## diamond cubic silicon (Fd-3m, #227), N$_{Si}$-O$_{i}$ complex, charge 0, C1 symmetry, local vibrational mode: the 2nd highest of 4
r2SCAN meta-GGA results
mode frequency (harmonic): 760 1/cm
ω$_{harm}$ (64-site cell, 1 k-point): 751 1/cm
localised-mode wavenumber in the harmonic approximation for ¹⁵N rather than ¹⁴N on the defect's N site: 740 1/cm

## Ge(100)-(2×1):H with one H bonded to each Ge of every dimer, band of the skeletal bend at N bonded to two C and Hf (mixed with the skeletal bend at Hf bonded to Ge and three N; N-C stretch of CH3 bonded to N; the highest in wavenumber of 3 such; one mode per cell) at the reacting site after the step Ge-H* + Hf(NEtMe)4 → Ge-Hf(NEtMe)3* + HNEtMe, lateral cell size 1.3 nm²
DFT (PBEsol) results
remark: the product may have lower forms
harmonic normal-mode frequency: 1135 1/cm

## (0001)-oriented β-Si$_3$N$_4$ with 6.0 NH$_2$ and 6.0 NH surface species per nm², band of the antisymmetric Si-N stretch of NH bonded to two Si (mixed with the bend of NH bonded to two Si; one mode per cell) at the reacting site before the step N-H* + MoF6 → N-MoF5* + HF, lateral cell size 1.5 nm²
r²SCAN+rVV10 results
remark: such values missed their lab check in r2SCAN+rVV10; less sure, as it couples to atoms that were held
harmonic normal-mode frequency: 948 1/cm

## alpha-quartz silica (P3$_2$21, #154), P$_{Si}$-V$_{O}$ complex, charge +1, C1 symmetry, local vibrational mode: the only one, mainly a stretch of O-P, in a phonon gap
RPBE at r²SCAN's lattice results
remark: its lab check passed, but had no case like this
mode frequency (harmonic): 961 1/cm

## clean Si0.5Ge0.5(001)-2×1, band of the umbrella of GeH3 bonded to Si (one mode per cell) at the reacting site after the step GeH4(g) → GeH3* + H* (at the two atoms of one dimer (bare Si and bare Si)), lateral cell size 2.5 nm²
r²SCAN+rVV10 results
remark: the product may have lower forms
harmonic normal-mode frequency: 773 1/cm
ω$_{harm}$ (D in place of H): 555 1/cm

## hydroxylated α-Al$_2$O$_3$(0001) (15.3 bridging OH/nm²), band of the O-H stretch of weakly hydrogen-bonded OH bonded to two Al (one mode per cell) at the reacting site after the step O-H* + O-HfCl3* → (O)2HfCl2* + HCl (earlier: HfCl4 binds at O-H and loses Cl as HCl), lateral cell size 1.4 nm²
DFT (PBEsol) results
remark: such values missed their lab check in r2SCAN+rVV10; the product may have lower forms
harmonic normal-mode frequency: 3396 1/cm

## pristine Ru(0001), band of the C-H stretch of CH3 bonded to Ru and Si (the 2nd highest in wavenumber of 3 such; one mode per cell) at the reacting site before the step Cl* + SiMe3* → SiMe3Cl (earlier: SiMe3Cl dissociates at its bond to Cl), lateral cell size 1.0 nm²
DFT (PBEsol) results
remark: such values missed their lab check in r2SCAN+rVV10
harmonic normal-mode frequency: 2419 1/cm

## 4H-silicon carbide, C$_{Si}$-O$_{C}$ complex, 4H polytype, charge +2, Cs symmetry, local vibrational mode: the 2nd highest of 2
RPBE at r²SCAN's lattice results
remark: may lie within the host's longitudinal optical band
mode frequency (harmonic): 1017 1/cm

## monoclinic HfO2 (P21/c), Si on Hf's site next to interstitial H, charge -1, C1 symmetry, local vibrational mode: the 3rd highest of 6
PBEsol at r²SCAN's lattice results
remark: its lab check passed, but had no case like this
mode frequency (harmonic): 908 1/cm

## gaseous BiF2⁻, triplet, anion of: bismuth difluoride
ωB97X-D3(BJ) results
remark: a ground state's spin is unsure
mode 1 harmonic frequency (4 modes sorted low to high): 68 1/cm
mode 2 harmonic frequency (4 modes sorted low to high): 70 1/cm
mode 3 harmonic frequency (4 modes sorted low to high): 329 1/cm
mode 4 harmonic frequency (4 modes sorted low to high): 390 1/cm

## monoclinic gallium oxide, N$_{i}$ center, charge +2, C1 symmetry, local vibrational mode: the highest of 2, mainly a stretch of O-N
HSE06 at r²SCAN's lattice results
remark: its lab check passed, but had no case like this
mode frequency (harmonic): 1345 1/cm

## gaseous GaI2⁻, singlet, anion of: gallium diiodide
ωB97X-D3(BJ) results
mode 1 harmonic frequency (3 modes sorted low to high): 54 1/cm
mode 2 harmonic frequency (3 modes sorted low to high): 163 1/cm
mode 3 harmonic frequency (3 modes sorted low to high): 178 1/cm

## AlN(10-10) with all Al on-top sites singly occupied by NH$_2$ and all N on-top sites by H, band of the Al-N stretch of NH bonded to Al and Hf (mixed with the motion of the slab's own bonds; one mode per cell) at the reacting site after the step N-H* + Hf(NEtMe)4 → N-Hf(NEtMe)3* + HNEtMe, lateral cell size 0.9 nm²
r²SCAN+rVV10 results
remark: noisy force constants; the product may have lower forms
harmonic normal-mode frequency: 813 1/cm

## hafnon (hafnium silicate), Al$_{Si}$-H$_{i}$ complex, charge 0, C1 symmetry, local vibrational mode: the 3rd highest of 4, a bend or wag of H across its bond to O, in a phonon gap
HSE06 at r²SCAN's lattice results
remark: its lab check passed, but had no case like this
mode frequency (harmonic): 784 1/cm

## gaseous SiFClI⁺, singlet, cation of: chlorofluoroiodosilyl radical
ωB97X-D3(BJ) results
mode 1 harmonic frequency (6 modes sorted low to high): 144 1/cm
mode 2 harmonic frequency (6 modes sorted low to high): 229 1/cm
mode 3 harmonic frequency (6 modes sorted low to high): 249 1/cm
mode 4 harmonic frequency (6 modes sorted low to high): 396 1/cm
mode 5 harmonic frequency (6 modes sorted low to high): 724 1/cm
mode 6 harmonic frequency (6 modes sorted low to high): 1039 1/cm

## hydroxyl-bearing (111) face of In$_2$O$_3$ (bixbyite structure) with 3.4 OH per nm² in bridging sites, band of the skeletal bend at Si bonded to three C and O (mixed with the skeletal bend at In bonded to six O; antisymmetric In-O stretch of O bonded to two In and Si; the higher in wavenumber of 2 such; one mode per cell) at the reacting site after the step O-H* + SiMe3(NMe2) → O-SiMe3* + HNMe2, lateral cell size 1.8 nm²
DFT (PBEsol) results
remark: such values missed their lab check in r2SCAN+rVV10; the product may have lower forms; less sure, as it couples to atoms that were held
harmonic normal-mode frequency: 362 1/cm